DFT results

crystal  space group  case  method  remark  total spin-up minus spin-down population of the Hf atoms [electrons]  total spin-up minus spin-down population of the O atoms [electrons]  total spin-up minus spin-down population of the Ti atoms [electrons]  total spin-up minus spin-down population of the Zr atoms [electrons]
polar orthorhombic hafnia  Pca2<sub>1</sub>  zirconium substitutional on hafnium adjacent to a titanium substitutional on hafnium, net charge -2, spin quantum number 1, approx. C1 local symmetry  HSE06  the electron may be partly the host's own  0.08  0.25  1.66  0.01